hydroxylated monoclinic ZrO2(-111), with 4.5 bridging OH per nm², Zr atom (in C9H24N3Zr; bonded to 3 N, and to 2 O of the surface) of the adsorbed product of the step O-H* + Zr(NEtMe)4 → O-Zr(NEtMe)3* + HNEtMe, coverage 0.75 per nm² by PBEsol ΔSCF on r2SCAN+rVV10 geometries (remark: its lab check passed, but had no case like this; the product may have lower forms; less sure for a transition metal in a compound) -> Zr 3d5/2 core-level shift with respect to the substrate line -0.78 eV